Calculations on the (11-20) surface of HgSbAs (space group R3m) (5.8 Å film) with DFT-PBEsol yield a DOS near EF (about ±0.2 eV) of 0.128 states/eV per atom.

With r2SCAN+rVV10, we obtain for the (010) facet of BiHfSr₂O₆ (space group P2₁/c, No. 14) (6.0 Å film) (remark: doubtful: a missing or small moment may come from starting with too little spin, or none) a DOS near EF (about ±0.2 eV) of 0.378 states/eV per atom.

With DFT-HSE06, we obtain for In substituting for Ga in orthorhombic LaGaO3 (space group Pnma) (1 in 8) a cell parameter a of 5.570 angstrom, a cell length b of 7.847 angstrom, a lattice parameter c of 5.537 angstrom, a ⟨dNN⟩ (dopant site, 6-fold coordination) of 2.114 angstrom and a ΔV_atom/V_atom of 2.613 %.

With r2SCAN0, we obtain for Zn-site Li (site 1 of 3) in ZnMgSSe (space group Cm, No. 8) (1 in 9) (remark: doubtful) a M_tot per cell of 1 Bohr magnetons.

Calculations on Al-site Tl in AlGa₆La (space group P4/mmm, No. 123) (1 in 4) with r2SCAN+rVV10 yield a DOS near EF (about ±0.4 eV) of 0.320 states/eV per atom.

With HSEsol, we obtain for the (110) facet of Ga₂PdRu (space group P4/mmm, No. 123) (10.8 Å film) (remark: doubtful) a DOS near EF (about ±0.2 eV) of 0.328 states/eV per atom.

Calculations on the (001) facet of RuY₃Ba (space group Pmma, No. 51) (6.6 Å film) with HISS yield a calculated band-gap energy of 0.00 eV.

Calculations on the (010) facet of HgCd₃S₃Se (space group Cm, No. 8) (4.2 Å film) with r2SCAN+D4 yield an ionisation energy of 6.17 eV.

With optPBE-vdW, we obtain for the (001) surface of CeGaO3 (space group Pnma) (8.1 Å film) (remark: doubtful: it includes the strain energy of another functional's geometry) a surface energy of 1.18 J/m^2.

Calculations on the (010) surface of InGaAsSb (space group Cm) (10.8 Å film) with r2SCAN+D3(BJ)-ATM yield a surface energy of 0.59 J/m^2.

With HISS, we obtain for a neutral Nb-site vacancy (site 2 of 3) in Mo₃Nb₅ (space group P4/mmm, No. 123) (32-atom cell) a DOS near EF (about ±0.4 eV) of 0.752 states/eV per atom.

Calculations on Cu-site Sc (site 2 of 2) in Cu₃SbS₄ (space group Pmn2₁, No. 31) (1 in 12) with PET-OMat-S (machine-learned potential) yield an energy of substitution of -2.87 eV.

Calculations on a freestanding sheet of TaBSe (space group R3̄m, No. 166) (2 layers) with DFT-r2SCAN yield a DOS near EF (about ±0.2 eV) of 0.184 states/eV per atom.

Calculations on Ru substituting for Rh in LiScRhSb (space group F-43m) (1 in 8) with SevenNet-0 (machine-learned potential) yield an energy of substitution of 0.92 eV.

Calculations on a neutral Fe-site vacancy (site 2 of 2) in FeLiO₃ (space group P1, No. 1) (30-atom cell) with DFT-r2SCAN (remark: not the ground state; doubtful: the run may have ended in a false, metastable or unconverged electronic or spin state) yield a M_tot per cell of 12 Bohr magnetons and a maximum local spin moment of 2.240 Bohr magnetons.

With DFT-HSE06, we obtain for Mo-site Al (site 3 of 3) in a sheet of Mo₃W₂S₂Se₈ (1 in 6) (remark: doubtful: the run may have ended in a false, metastable or unconverged electronic or spin state) a calculated width of the largest electronic gap close to EF of 0.808 eV, a calculated highest occupied to lowest unoccupied eigenvalue gap of 0.121 eV and a maximum local spin moment of 0.839 Bohr magnetons.

Calculations on the (110) surface of Ag2CdGeSe2Te2 (space group Fmm2) (6.1 Å film) with DFT-PBEsol yield a surface energy of 0.45 J/m^2.

With DFT-HSE06, we obtain for the (112̄0) facet of AlBNP (space group P3m1, No. 156) (9.5 Å film) an EA of 3.06 eV.

Calculations on a neutral Cl interstitial in MnAgLi₂Cl₆ (space group P1, No. 1) (30-atom cell, from the pure elements) with r2SCAN+rVV10 (remark: doubtful: it includes the strain energy of another functional's geometry) yield a formation energy of 1.37 eV.

Calculations on the (111) facet of vacancy-ordered double perovskite cesium hafnium bromide (space group Fm3̄m, No. 225) (18.7 Å film) with r2SCAN+rVV10+SOC yield a surface energy of 0.16 J/m^2.

With PET-MAD-S 1.6 (machine-learned potential), we obtain for K-site Rb in CuKO (space group I4/mmm, No. 139) (1 in 12) an energy of substitution of 0.12 eV.

With rev-vdW-DF2, we obtain for a freestanding sheet of MoW₂S₄Te₂ (space group Cm, No. 8) (1 layer) a calculated band-gap energy of 1.49 eV.

Calculations on the (101̄0) facet of AlTi₂ (space group P6̄2m, No. 189) (13.0 Å film) with SG4 (remark: doubtful: it includes the strain energy of another functional's geometry) yield a surface energy of 1.97 J/m^2.

With DFT-PBEsol, we obtain for LiPtCa₂ (space group Cm, No. 8) a cell volume per atom of 26.8 Å3/atom.

With r2SCAN+SOC, we obtain for the (100) facet of PtZr₂Si₂ (space group Immm, No. 71) (3.8 Å film) (remark: doubtful: it includes the strain energy of another functional's geometry) a surface energy of 2.31 J/m^2.

With rSCAN, we obtain for Ta5NbSi4 (space group P4/m) a DOS near EF (about ±0.4 eV) of 0.520 states/eV per atom.

With DFT-HSE06, we obtain for Al₃In₄P₂As₅ (space group P1, No. 1) a calculated width of the largest electronic gap close to EF of 1.523 eV and a calculated highest occupied to lowest unoccupied eigenvalue gap of 1.523 eV.

Calculations on Cd substituting for Ga (site 3 of 4) in Ga6PSb5 (space group Pmm2) (1 in 24) with DFT-r2SCAN yield a cell parameter a of 4.252 angstrom, a cell length b of 12.84 angstrom, a lattice parameter c of 6.019 angstrom, a ⟨dNN⟩ (dopant site, 4-fold coordination) of 2.733 angstrom and a ΔV_atom/V_atom of 0.578 %.

Calculations on a neutral Rh-site vacancy (5-fold site) in AlRh₃Ca₂Si₄ (space group P4̄m2, No. 115) (30-atom cell, from the pure elements) with DFT-r2SCAN yield a formation energy of 2.26 eV.

Calculations on the (11-20) surface of RbKCd2As2 (space group P-3m1) (6.8 Å film) with MACE-MPA-0 (machine-learned potential) yield a surface energy of 0.41 J/m^2.

Calculations on the (100) facet of Cu₃Ti (space group Pmmn, No. 59) (6.4 Å film) with r2SCAN+D3(BJ) yield a DOS near EF (about ±0.2 eV) of 0.941 states/eV per atom.

With DFT-HSE06, we obtain for In-site Pb in In₂AuTi (space group P4/mmm, No. 123) (1 in 16) an energy of substitution of 0.66 eV.